Computed values

ordered MoS₀.₅Se₁.₅ in P3m1, biaxial ε_∥ = +2%, (0001) plane | DFT (LDA) | mean electron effective mass: 0.65 electron masses
ordered In₀.₇₅Ga₀.₂₅N in Pm, under +4.5% shear between [001] and [010] | DFT-PBEsol | energy relative to the unstrained cell: 5.537 meV/atom | shear stress: 2.737 GPa